Computed values

At the N12 level, Ru$_{2}$PtNiSi$_{4}$ in Amm2 shows a density of states within about 0.4 eV of the Fermi level of 0.477 states/eV per atom.